DFT results

Crystal & Space group & Functional & Density of states within about 0.4 eV of the Fermi energy [states/eV per atom] \\
\hline
triclinic CaPdGa$_{11}$ intermetallic & #2 & r2SCAN+SOC & 0.334 \\